- triclinic AsBiPSb [P1]: PBEsol ΔH_mix relative to BiSbAs2 (Pm) and BiSbP2 (Pm) 5.383 meV per atom